First-principles data

DFT-r2SCAN predicts that Si on Ti's site in a stack of amorphous HfO2 between TiN(001) electrodes (in the electrode's outer plane at interface 1, at a site bonded to 5 N + 1 O, 8.6×10¹³ per cm²) (remark: one site in one model; only its sign was checked against measurements) has an electron Schottky barrier shift (positive if the effective work function rises) of -0.08 eV.